DFT results

- As₅In₃O₁₂ in I4̄3m, cubic: r2SCAN bulk modulus 79 GPa
- F₃InMg in Pm3̄m, cubic: r2SCAN+rVV10 shear modulus 41 GPa, Young's modulus 104 GPa
- In16SbTe7S16 in Cmm2: HSEsol volume 31 Å³ per atom
- HfTaTe(0 0 1) in P4/nmm, tetragonal: r2SCAN+rVV10 work function 4.1 eV
- Na3IrAu2Sn3 in P-62m, (10-10) surface, slab: large: RPBE (remark: relaxed again to a volume 8% larger than its try's) adsorption energy of H by RPBE 0.03 eV, adsorption energy of CH3 by RPBE 0.87 eV, adsorption energy of H less that of CH3 by RPBE -0.84 eV
- K2ZrTe3 in C2/m: r2SCAN+rVV10 density 4.39 g/cm³, energy above competing phases -37 meV/atom, cohesive energy 3.76 eV/atom
- N₁₂Th₃W₄ in R3, rhombohedral: r2SCAN volume 13 Å³ per atom
- BeGaN₃Si in Cc, monoclinic: HSE06 volume 9 Å³ per atom
- BePb₂₆S₂₇ in R3m, rhombohedral: r2SCAN+rVV10 volume 26 Å³ per atom
- Sc2Zr7O2N8 in R-3m, (0001) surface: r2SCAN surface energy 0.3 J/m²
- TiV5C6 in C2/m: r2SCAN formation energy -0.6 eV per atom
- CuIn31P31At in R3m: r2SCAN+rVV10 formation energy -0.3 eV per atom
- Ca₃Pd₄Sn₁₃ in Pm3̄n, cubic, slab: large: r2SCAN (remark: −0.02 eV on another face) adsorption energy of H by r2SCAN 0.21 eV
- ZnBe2S3 in Cc, (100) surface: r2SCAN surface energy 0.6 J/m²
- Sc₅Te₈ in C2/m, monoclinic: r2SCAN+rVV10 computed band gap 0.0 eV
- ScTe2 in P-3m1: r2SCAN+D4 formation energy -1.0 eV per atom
- CsPd2Te3 in R-3m: r2SCAN+rVV10 volume 32 Å³ per atom
- GaO₄V in Cmcm, orthorhombic: HSEsol formation energy -2.3 eV per atom
- Cs₂LiO₄P in Pnma, orthorhombic: r2SCAN volume 18 Å³ per atom
- Br₃CdIn in Pnma, orthorhombic: HSE06 computed least direct gap 1.92 eV, computed band gap with spin-orbit coupling 1.82 eV
- B₆Ir₈Ni₁₃Si₂ in Fm3̄m, cubic: r2SCAN formation energy -0.3 eV per atom
- GeSiP2 in R3m: r2SCAN density 3.04 g/cm³, energy above competing phases 29 meV/atom, cohesive energy 3.92 eV/atom
- Br₃OTa(1 0 0) in C2/m, monoclinic: r2SCAN+rVV10 surface energy 0.1 J/m²
- AlPt₄Sc in I4/mmm, tetragonal, Hᵢ: r2SCAN binding energy of one added H atom -0.33 eV, volume that one added H atom takes up 4.0 Å³, change of the cell's net moment with one H atom added 0.00 μB
- Ag₆CuF₃₆Mn₅ in P1̄, triclinic: r2SCAN+U bulk modulus 33 GPa
- AsInNi₃(101̄2) in P6̄m2, hexagonal, slab: large: RPBE adsorption energy of H by RPBE -0.08 eV, adsorption energy of O by RPBE 0.59 eV, adsorption energy of H less that of O by RPBE -0.67 eV
- Mg₃NiO₄ in Pm3̄m, cubic, V_O (q = 0): r2SCAN+U change of the net moment by a vacancy 0.00 μB
- Al₂Au₄Zr(1 1 0) in I4/mmm, tetragonal: r2SCAN work function 4.5 eV
- K4Bi3SbO12 in R3: HSE06 computed band gap with spin-orbit coupling 3.00 eV, density 5.47 g/cm³, energy above competing phases 5 meV/atom
- Bi₄Ni₂Pb₂Tl(0 1 3) in Pmn2₁, orthorhombic, NSP calculation: r2SCAN surface energy 0.2 J/m²
- Mn₇O₈(1 0 0) in Fm3̄m, cubic: r2SCAN+U (remark: may be polar) surface energy 0.8 J/m²
- AlCsTe₂ in C2/c, monoclinic: HSE06 computed least direct gap 3.08 eV, computed band gap with spin-orbit coupling 2.78 eV